Calculated properties

We ran ωB97M-V/SMD//B3LYP-D4 on the aqueous cleavage of the Si-Ge bond of Si(OH)2-Ge on an edge of a ten-atom cage cut from silicon and capped with H, as on a (100) face, with Si elsewhere (a cluster model of SiGe) by HF (associative attack at 1 molar etchant, with 3 more water molecules included explicitly) (remark: this method missed its lab check) and found that its electronic energy of the post-reaction complex with respect to the separated reactants is -129.1 kJ/mol.

We ran RPBE//rev-vdW-DF2 on the Al[CH₃CH(CH₂)CH₃]2F adsorbate on the Al-terminated Ni₂Al₃(10-11) slab (remark: the same calculation in rev-vdW-DF2 missed its lab check on binding energies) and found that its free energy of adsorption with harmonic vibrational contributions at 200 °C and 10 Pa is 0.59 eV, its free energy of adsorption with harmonic vibrational contributions at 300 °C and 10 Pa is 0.89 eV and its free energy of adsorption with harmonic vibrational contributions at 400 °C and 10 Pa is 1.18 eV.

When the reaction Ru(Me-amd)2(CO)2* → Ru(Me-amd)(CO)2* + Me-amd* on Ru(0001) precovered with 5.0 CH3 per nm² (1.59 nm² cell, Me-amd: N,N'-dimethylacetamidinate) is calculated with harmonic transition-state theory on optB88-vdW//rev-vdW-DF2 (remark: the same calculation in rev-vdW-DF2 missed its lab check on clean surfaces' barriers; DFT didn't follow the whole path; may be too fast, as any rise to the separated fragments isn't counted), the log10 of the forward rate constant in s⁻¹ at 200 °C is 7.6, the log10 of the forward rate constant in s⁻¹ at 300 °C is 8.6 and the log10 of the forward rate constant in s⁻¹ at 400 °C is 9.3.

We ran r2SCAN meta-GGA on an O atom (bonded to 2 Ga and 1 Zn; 2.76 Å from the defect) at interstitial H (charge -1; as a hydroxyl; nearest metals Ga at 2.4 Å, Ga at 2.6 Å, Zn at 2.6 Å, Zn at 2.8 Å and Zn at 3.0 Å) in amorphous Ga-Zn oxide (Ga:Zn = 1:2) (remark: such values missed their lab check; a learned potential made the glass; metals trap two of the electrons, and in HSE06 such forms are almost never as stable as charge +1) and found that its C_Q(¹⁷O) is 4.98 MHz and its EFG asymmetry parameter η is 0.82.

We ran harmonic transition-state theory on rev-vdW-DF2 on the surface step ZrHCl₃* + H* → ZrCl₃* + H₂* on the Al-terminated (110) surface of D0_23 ZrAl₃ (remark: this method missed its lab check on barriers; a stray imaginary mode, so a lower structure may lie near; no saddle was found on the path) and found that its log10 of the forward reaction rate per site in s⁻¹ at unit coverages and 200 °C is 5.7, its log10 of the forward reaction rate per site in s⁻¹ at unit coverages and 300 °C is 7.9 and its log10 of the forward reaction rate per site in s⁻¹ at unit coverages and 400 °C is 9.4.

We ran HSE06 (relaxed in HSE06) on a substitutional fluorine impurity (F_O) in amorphous In-Ga-Zn-O of composition In:Ga:Zn = 3:2:1 (fourfold-coordinated O site, originally 1.87 Å from Ga, 2.04 and 2.09 Å from two Zn, 2.10 Å from In) (remark: a learned potential made the glass; not checked against measurements; one site in one model; includes a lasting rearrangement of the glass) and found that its Fermi level, counted upwards from the conduction band minimum, at which the ion takes two electrons and parts into a neutral O vacancy and a distant ion (charge +1) is 0.64 eV.

We ran r²SCAN+rVV10 on the reaction Si-C + CH3OH → Si-OCH3 + H-C of one molecule with one Si-C bond in CH₂-bridged OSG (SiCOH) with CH₂ at 25% of the bridging sites (modeled as Si₃₂C₁₆O₄₈H₃₂) (minimum over the sampled bonds of this type) (remark: barely checked against measurements; the glass is a bond-switching model; probably about 0.2 eV too low, to judge by coupled cluster on molecules) and found that its transition-state energy relative to the gas-phase molecule and pristine glass is 1.23 eV.

We ran LDA on r²SCAN+rVV10 geometries on the short-circuited Ni/o-Hf₀.₅Zr₀.₅O₂/Ni heterostructure (polar Pca2_1 phase, all layers (001)-oriented) (10 cation layers thick, ordered alloy, fcc Ni strained to match the film, abrupt interfaces, single domain, polarization relative to cubic fluorite) (remark: the same calculation in r2SCAN+rVV10 missed its lab check; includes any change in the interface's bonding) and found that its n-type SBH difference between polarization states (away from minus toward the electrode) is -0.45 eV.

We ran TASK on a Si monovacancy in the vicinity of the Si₀.₇₅Ge₀.₂₅(001)/SiO₂ interface with Si₀.₇₅Ge₀.₂₅ biaxially strained to the Si lattice parameter (depth in Si₀.₇₅Ge₀.₂₅ = 7.8 Å relative to interface 1, first-shell neighbours 1×Ge, 3×Si) (remark: one site in one model; the same calculation in HSE06 missed its lab check) and found that its E(0/-1) − E_V, with E_V of Si₀.₇₅Ge₀.₂₅ is 0.22 eV and its E(-1/-2) − E_V, with E_V of Si₀.₇₅Ge₀.₂₅ is 0.52 eV.

We ran PBEsol on HSE06 geometries on Si_Zr–La_Zr in monoclinic zirconia (space group P2₁/c) (charge 0, spin 1/2, about C1 symmetry, nucleus: Zr with 7 O at 2.06 to 2.28 Å, 2.19 Å from the atom with the most spin) (remark: a lower, rearranged state exists; the isotropic part lacks core polarization) and found that its axial hyperfine parameter b of ⁹¹Zr (defined by A∥ = a + 2b) is -1.49 MHz.

We ran r2SCAN meta-GGA on Ca impurity at the Σ5 (310)[001] symmetric tilt grain boundary in face-centered cubic Cu (solute coverage of one atom per 0.81 nm²) (remark: only its sign was checked against measurements) and found that its free-surface minus interface segregation energy per solute atom (Rice-Wang, negative = embrittling), with the most stable site on either fracture surface is -0.96 eV and its areal change in separation energy caused by the solute, for the most favorable site on either fracture surface is -0.19 J/m^2.

When V_Zn–Ga_Zn in IGZO (space group P2/m) (ordered cation arrangement, net magnetization 1 μB (q = 0), 0 μB (q = -1)) is calculated with DD-r²SCAN (remark: one charge is never the lowest (negative U)), the ΔQ (0/-1) is 2.78 amu^½ Å and the maximum atomic displacement between charge states 0 and -1 is 0.12 Å.

We ran r2SCAN meta-GGA on an O atom (bonded to 1 In and 3 Zn; 2.72 Å from the defect) at an O vacancy holding one H (charge -1; as H on metal; the missing O was bonded to 1 In and 3 Zn; nearest metals Zn at 1.7 Å, In at 1.8 Å, Zn at 2.2 Å, Zn at 2.5 Å and Zn at 3.5 Å) in a-In–Ga–Zn–O with cation ratio In:Ga:Zn = 1:1:2 (remark: not checked against measurements; a learned potential made the glass; it may ionize in a larger cell; metals trap two of the electrons, and in HSE06 such forms are almost never as stable as charge +1; without the cell's charged background, about 0.2 eV higher per unit of positive charge; with the core hole its sign may differ) and found that its O 1s BE shift (initial state only) vs. mean O BE of the defect-free film is -0.07 eV and its initial-state ΔBE(O 1s) vs. the same atom without the defect is -0.12 eV.

When Zr_Al–Ge_Al in wurtzite aluminum nitride (space group P6₃mc) (charge-state-specific ground-state geometry) is calculated with HSE06 hybrid DFT (remark: the pair may not be bound; its two charges lie on unlike sites or axes; not checked against measurements), the (0/+2) thermodynamic transition level above the valence band edge is 3.89 eV, the ∂(ε(+2/0) − E_VBM)/∂P is 17 meV/GPa and the d(E_C − E_T)/dp, +2/0 level is 26 meV/GPa.

When an O atom (bonded to Ru, and to 2 In of the surface) of intact adsorbed RuO4 on clean In₀.₅Ga₀.₅As(110) (adsorbate coverage of 0.69 per nm²) is calculated with r²SCAN ΔSCF on r²SCAN+rVV10 geometries (remark: its lab check passed, but had no case like this; the alloy is an ordered stand-in; a bond of the surface opens; less sure, as electrons probably drifted into a level that the hole pulls down), the O 1s core ionization energy (relative to the vacuum level of the surface with no adsorbate, calibrated using one experimental peak) is 534.75 eV.

We ran HSE06 ΔSCF on a Si atom (bonded to 4 O at 1.59 to 1.77 Å; 3.9 Å from the defect's centre; 3.0 Å into the amorphous SiO2 from the interface) at an O vacancy (charge +2; 4.6 Å into the amorphous SiO2 from the interface) in a stack of SiO₂ on (1-100)-oriented SiC (4H polytype) (remark: atoms' shifts narrowly missed their lab check; one small model of the interface; atoms move off their sites; the frozen core made Si's shifts 12% too large in test molecules; includes this model's interface dipole; not converged with the cell's size) and found that its Si 2p core-level shift relative to the mean binding energy inside defect-free 4H-SiC is 3.81 eV.

When a Ga atom (with a share of the trapped electrons; neighbours O at 1.93, 1.93, 2.00 and 2.27 Å; nearest metal Ga at 2.56 Å; 1.59 Å from the defect) at an O vacancy (charge 0; the missing O was bonded to 1 In, 2 Ga and 1 Zn; nearest metals Ga at 1.6 Å, Ga at 1.6 Å, In at 2.2 Å, Zn at 2.4 Å and In at 3.7 Å) in a-In–Ga–Zn–O with cation ratio In:Ga:Zn = 2:1:1 is calculated with r²SCAN ΔSCF (remark: not checked against measurements; a learned potential made the glass), the Ga 2p chemical shift in binding energy, referenced to the average of all Ga sites in the defect-free film is 0.10 eV.

When the transition state for the gas-phase protolysis reaction SiF₄ + H₂O₂ → SiF₃OOH + HF (S = 0 pathway) is calculated with ωB97X-D3(BJ), the breaking Si–F bond length is 1.90 Å, the Mayer bond index of the breaking Si···F bond is 0.62, the breaking H–O bond length is 1.20 Å, the Mayer bond index of the breaking H···O bond is 0.48, the r(Si–O) for the bond being formed is 1.79 Å and the Mayer bond order of the developing silicon–oxygen bond is 0.86.

We ran LAK ΔSCF on r²SCAN geometries on a Ga atom (neighbours O at 1.79, 1.80, 1.85 and 1.95 Å; nearest metal Ga at 2.73 Å; 2.97 Å from the defect) at interstitial H (charge +1; as a hydroxyl; nearest metals Ga at 2.4 Å, In at 2.6 Å, Ga at 2.7 Å, Ga at 2.9 Å and Ga at 3.0 Å) in amorphous indium gallium oxide with an atomic In:Ga ratio of 1:5 (remark: not checked against measurements; a learned potential made the glass; without the cell's charged background, about 0.2 eV higher per unit of positive charge) and found that its Ga 2p chemical shift in binding energy, referenced to the average of all Ga sites in the defect-free film is 0.00 eV.

We ran HSE06 hybrid DFT on an O vacancy with added 2 H near the interface of SiO2 on Si(001) (model 3) (5.6 angstroms inside the SiO₂ (amorphous) from interface 1) (remark: one site in one model; a metastable level; the passivant doesn't stay bonded at the defect; includes a wider rearrangement of the stack; its rebonding leaves an atom further out short of a bond; the defect moves or rebonds away from this site; this method missed its lab check) and found that its (+4/+3) charge transition level above the Si VBM is 0.57 eV.

We ran r²SCAN+rVV10 on the band of the symmetric C-H stretch of CH3 bonded to C (one mode per cell) at the reacting site after the step N-H* + Ru(EtCp)(dmpd) → N-Ru(EtCp)* + Hdmpd (dmpd = 2,4-dimethylpentadienyl) on β-Si₃N₄(0001) functionalized with NH₂ at 6.0/nm² and NH at 6.0/nm² (in-plane cell area of 1.5 nm²) (remark: not checked against measurements; the product may have lower forms) and found that its surface-normal component of the infrared intensity per cell is 0.0 km/mol.

We ran HSE06 on r²SCAN geometries on an O atom (bonded to 3 Ga at 1.87 to 1.89 Å) in amorphous gallium zinc oxide with an atomic Ga:Zn ratio of 5:1 (pristine, quenched model 5) (remark: such values missed their lab check; a learned potential made the glass) and found that its C_Q(¹⁷O) is 6.02 MHz.

We ran LAK ΔSCF on r²SCAN geometries on a Zn atom (with a share of the trapped electrons; neighbours O at 1.95 and 2.04 Å; H at 1.68 Å; nearest metal In at 2.57 Å; 1.68 Å from the defect) at an O vacancy holding one H (charge -1; as H on metal; the missing O was bonded to 2 In and 2 Zn; nearest metals Zn at 1.7 Å, Zn at 1.9 Å, In at 2.4 Å, Zn at 2.5 Å and Ga at 3.2 Å) in a-In–Ga–Zn–O with cation ratio In:Ga:Zn = 3:1:1 (remark: not checked against measurements; a learned potential made the glass; it may ionize in a larger cell; metals trap two of the electrons, and in HSE06 such forms are almost never as stable as charge +1; includes a lasting rearrangement of the glass; without the cell's charged background, about 0.2 eV higher per unit of positive charge) and found that its Zn 2p chemical shift in binding energy, referenced to the average of all Zn sites in the defect-free film is 0.08 eV.

When C interstitial transport along the (113) twin in C54-structured TiSi₂ (axes labelled shortest to longest as a, b, c) is calculated with r2SCAN meta-GGA (remark: not checked against measurements), the energy change on moving the defect from bulk TiSi₂ to the boundary (negative if energetically favourable) is -1.82 eV.

When a Ga atom (bonded to 4 O; 2.62 Å from the defect) at interstitial H (charge -1; as a hydroxyl; nearest metals Ga at 2.4 Å, Ga at 2.5 Å, Ga at 2.6 Å, Ga at 2.8 Å and Zn at 3.0 Å) in amorphous gallium zinc oxide with an atomic Ga:Zn ratio of 2:1 is calculated with LAK on r²SCAN geometries (remark: such values missed their lab check; a learned potential made the glass; metals trap two of the electrons; includes a lasting rearrangement of the glass), the C_Q (e²qQ/h) of ⁷¹Ga is -15.6 MHz.

We ran B3LYP-D4/C-PCM on intermediate no. 3 in the hydrolytic cleavage of the Si-O linkage of Si(OH)F₂-OSiH₃, a SiO₂ cluster model, in water (4 further explicit waters, in pure water, associative path; at this point: adduct) and found that its Si–O(leaving group) distance is 1.895 Å.

When the band of the Si-O stretch of OH bonded to Si (mixed with the motion of the slab's own bonds; 2 modes per cell) at the reacting site before the step O-SiH2I* + H2O → O-SiH2(OH)* + HI (earlier: SiH2I2 binds at O-H and loses I as HI) on α-cristobalite SiO2(101) with 4.9 single silanols per nm² (1.6 nm² cell) is calculated with rev-vdW-DF2 (remark: not checked against measurements), the surface-normal component of the infrared intensity per cell is 50 km/mol.

We ran B3LYP-D4/C-PCM on the first intermediate in the aqueous cleavage of the Si-O bond of Si(OH)₃-OSi(OH)₂F (a cluster model of SiO₂) by water (3 further explicit waters, in pure water, associative path; at this point: adduct) and found that its Si–O(leaving group) distance is 1.652 Å.

We ran ωB97M-V/C-PCM//B3LYP-D4 on the HF-assisted H₂O₂ oxidation of the Si-Si bond of the Si model cluster Si(SiH₃)₃-SiH₃ in aqueous solution (nonconcerted oxidation, 3 additional explicit H₂O, 1 M preformed etchant complex) (remark: this method missed its lab check) and found that its Gibbs free energy of the product complex relative to the separated reactants at 25 °C is -439.7 kJ/mol.

When the Be_Re defect in rhenium (space group P6₃/mmc) is calculated with r2SCAN meta-GGA, the Be Bader charge is 1.35 e, the local magnetic moment on Be is 0 μ_B, the relaxation volume ΔV_rel is -3.8 Å³ and the nearest Be–Re separation is 2.71 Å.

When Co migration by the vacancy mechanism in Mo3Al (space group Pm-3n) (on Mo's site, paired with a vacancy of Mo) is calculated with RPBE on r²SCAN geometries (remark: not checked against measurements; an upper bound; activation energies built on it missed their lab check), the diffusion barrier along [001] is 2.76 eV, the E_m (3D), upper bound is 2.90 eV and the energy of the highest solute–vacancy exchange transition state above the lowest-energy solute–vacancy pair is 2.08 eV.

When Y_Ca–O_F in alpha-calcium fluoride (charge 0, atom: Ca with 1 O at 2.30 Å and 7 F at 2.36 to 2.43 Å, 2.3 Å from the defect) is calculated with HSE06 ΔSCF on r²SCAN geometries (remark: such values missed their lab check, which had only other elements), the Ca 2p core-level shift (CLS) referenced to the ideal bulk crystal is -0.63 eV.